First-principles data

According to transition-state theory on rev-vdW-DF2//r2SCAN+rVV10 (no better than guessing on published processes), the initial uptake of HfCl4 after the inhibitor acetylacetone (enol) (100 Pa; a layer with a one-molecule gap in each cell wherever it stays) on bare Co(0001) vs. a-SiO$_{2}$ (4.1 OH/nm²) (partial pressure of the precursor: 10 Pa) (remark: this method missed its lab check on sticking probabilities; first steps on ideal surfaces, not a film's selectivity; one patch of a glass that a learned potential made; the slab has a lower form; this approach missed its lab check on selectivity; uptake on Co(0001) may be too high) has a log10 of the uptake rate ratio of Co(0001) to SiO$_{2}$ at 150 °C of 0.1 and a log10 of the uptake rate ratio of Co(0001) to SiO$_{2}$ at 250 °C of 0.4.